Computed values

compound & space group & system & functional & remark & result \\
\hline
3/4-ML Cl-covered GaN(0001) (ML = one Cl per top Ga) & - & ligand transfer Cl* + Hhfac → hfac* + HCl, which hands hfac to a top Ga atom (originally bonded to 3 N and 2 Cl), 1.05 nm² supercell & rev-vdW-DF2//r2SCAN+rVV10 & not checked against measurements; includes a rearrangement after desorption; other bonds change too; the polar slab has an unscreened field & desorption energy of the gaseous product -0.16 eV \\
α-quartz SiO2(0001) with 9.7 geminal silanols per nm² & - & etch step (*O)SiF3 + PF3(g) → *OPF2 + SiF4(g) (PF3 breaking the last Si-O back bond; once the site has reacted with 1 HF), 1.44 nm² cell & RPBE//r2SCAN+rVV10 & r2SCAN+rVV10 missed its lab check on barriers & activation barrier (from the adsorbed state) 3.48 eV; transition-state energy (relative to the separated reactants) 3.66 eV; reverse barrier (from the adsorbed products) 3.47 eV; overall barrier (largest rise from any state to a later one, desorption included) 3.66 eV \\
amorphous Ga-Zn oxide (Ga:Zn = 2:1) & - & O atom (neighbours Ga at 1.82 Å (which has 4 O), Ga at 1.85 Å (4 O), Zn at 2.07 Å (5 O); 2.41 Å from the defect) at an O vacancy with one H 2.2 Å away (charge -1; as H on metal; the missing O was bonded to 2 Ga and 1 Zn; the metals nearest to the vacant site are Ga at 1.2 Å, Zn at 1.9 Å, Ga at 2.4 Å, Ga at 2.7 Å and Zn at 3.1 Å) & DFT (r2SCAN) & such values missed their lab check; a learned potential made the glass; metals trap two of the electrons & quadrupole coupling C_Q of ¹⁷O 5.28 MHz; field-gradient asymmetry η 0.35 \\
clean InAs(001) beta2(2x4) & - & reaction P2(g) → P2* (adsorption of a growth species), 2.96 nm² supercell & RPBE//r2SCAN+rVV10 & not checked against measurements & adsorption energy (negative if bound) -0.28 eV \\
Re interstitial in a-Ta39Al14N47 & - & relaxation started from the biggest holes in the network, averaged over sites & DFT (r2SCAN) & a learned potential made the glass & Bader charge of Re (at rest) -0.26 e; Bader volume of Re (at rest) 18.7 Å³; magnetic moment of Re (at rest) 0 μB; distance from Re to its nearest atom (at rest) 2.03 Å \\
beta-Si3N4 & #176 & niobium-for-silicon substitution (NbSi), charge -1, spin 1, about Cs symmetry, nucleus: Si with 4 N at 1.67 to 1.73 Å, 3.18 Å from the atom with the most spin & PBEsol on HSE06 geometries & the isotropic part lacks core polarization & isotropic ²⁹Si hyperfine coupling a -17.4 MHz; axial ²⁹Si hyperfine coupling b (A∥ = a + 2b) -1.19 MHz \\
Zn on Zr's site in amorphous Ru50Zr50 & - & mean over sites & DFT (r2SCAN) & this method missed its lab check; a learned potential made the glass; only 1 site gave a value; sites were chosen for an easy hop of the host's atom & activation energy of the vacancy hop relative to Zr's own (barrier difference less binding) -0.03 eV \\
HfOF2 in amorphous form & - & reaction Hf(NMe2)* + F* + HNMe2(g) → Hf(NMe2)2* + HF(g) at a top Hf atom (originally bonded to 6 F), 1.39 nm² supercell & r2SCAN+rVV10 & not checked against measurements; one site of one small amorphous model & reaction energy of the ligand's uptake 0.60 eV \\